Simulation summary

With HSE06 on r²SCAN geometries, we obtain for 3C-SiC (F-43m) with Cd on 6.25% of the Si sites (3.0×10²¹ cm⁻³) (periodic array of neutral dopants, at the undoped r2SCAN lattice, no spin-orbit coupling) (remark: not checked against measurements; a negative gap means that bands overlap; its carriers are neither clearly free nor bound) a calculated occupied–unoccupied gap of the doped cell on the sampled k-grid of -0.376 eV.

Calculations on O-doped 4H-SiC (P6₃mc, 1.3×10²¹ cm⁻³, 2.78% of Si sites substituted) (neutral charge state, periodic dopant images, hexagonal site coordinated by 4 C, cell held at the pristine r2SCAN lattice, point symmetry m (Cs), SOC neglected) with r2SCAN (remark: not checked against measurements; another form is close in energy, and other methods may prefer it; other states lie between the host-like edges) yield a calculated occupied–unoccupied gap of the doped cell on the sampled k-grid of 0.338 eV.

With LAK on r²SCAN geometries, we obtain for SiGe (F-43m) with N replacing 0.926% of the Ge atoms (2.2×10²⁰ cm⁻³) (ordered alloy at its undoped r2SCAN lattice constants, regularly spaced neutral dopants with local 3m symmetry, without spin-orbit effects) (remark: not checked against measurements; other states lie between the host-like edges) a calculated occupied–unoccupied gap of the doped cell on the sampled k-grid of 0.836 eV.

Calculations on Zn2SnO4 (P4122) with Ce on 25% of the Sn sites (3.1×10²¹ cm⁻³) (periodic array of neutral dopants, at the undoped r2SCAN lattice, no spin-orbit coupling) with HSE06 on r²SCAN geometries (remark: not checked against measurements; other states lie between the host-like edges) yield a calculated occupied–unoccupied gap of the doped cell on the sampled k-grid of 3.494 eV.

With TASK on r²SCAN+rVV10 geometries, we obtain for 2H-WS₂ (P63/mmc) substitutionally doped with manganese to 7.7×10²⁰ cm⁻³ (4.17% of the tungsten sites) (bulk layered, fixed cell of the undoped crystal (r2SCAN+rVV10), periodic neutral dopants, C2v site, SOC excluded) (remark: not checked against measurements; another form is close in energy, and other methods may prefer it) a calculated occupied–unoccupied gap of the doped cell on the sampled k-grid of 0.348 eV.

With HSE06 on r²SCAN geometries, we obtain for ZnO (P63mc) with Re on 2.78% of the Zn sites (1.2×10²¹ cm⁻³) (periodic array of neutral dopants, at the undoped r2SCAN lattice, site symmetry 1, no spin-orbit coupling) (remark: not checked against measurements; another form is close in energy, and other methods may prefer it) a calculated occupied–unoccupied gap of the doped cell on the sampled k-grid of 0.934 eV.

Calculations on silicon-doped diamond (Fd-3m, 1.56% of C sites substituted, 2.8×10²¹ cm⁻³) (periodically repeated neutral dopants, lattice constants fixed at the undoped r2SCAN values, no SOC) with r2SCAN (remark: not checked against measurements; other states lie between the host-like edges) yield a calculated occupied–unoccupied gap of the doped cell on the sampled k-grid of 4.093 eV.

With HSE06 on r²SCAN geometries, we obtain for 4H-SiC:Be (P63mc, 1.56% of Si sites, [Be] = 7.6×10²⁰ cm⁻³) (periodic supercell, dopant charge state q = 0, h site next to 4 C, undoped r2SCAN cell parameters, site point group 3m, SOC not included) (remark: not checked against measurements; another form is close in energy, and other methods may prefer it; its carriers are neither clearly free nor bound) a calculated occupied–unoccupied gap of the doped cell on the sampled k-grid of 0.198 eV.

Calculations on Pb-doped 4H-SiC (P6₃mc, 1.3×10²¹ cm⁻³, 2.78% of Si sites substituted) (periodic supercell, dopant charge state q = 0, h site next to 4 C, undoped r2SCAN cell parameters, site point group 3m, SOC not included) with TASK on r²SCAN geometries (remark: not checked against measurements; another form is close in energy, and other methods may prefer it) yield a calculated occupied–unoccupied gap of the doped cell on the sampled k-grid of 2.885 eV.